Computed values

[optB88-vdW//rev-vdW-DF2] dissociation of adsorbed WF6 into adsorbed WF5 and F on I-covered, Si-terminated tetragonal WSi2(112) (4.8 I nm⁻²), surface cell area 1.24 nm² (remark: the same calculation in rev-vdW-DF2 missed its lab check on clean surfaces' barriers; the surface itself rearranges; the layer rearranges into a higher form than its reference, and a lower one may exist; the barrier may be far too high, as the top wasn't joined to the reactant; no saddle, as the path falls straight to the products): ΔE_max of the proposed path vs. adsorbed reactant = 0.72 eV, apparent activation energy along the proposed path, relative to the reactant in the gas phase = 0.39 eV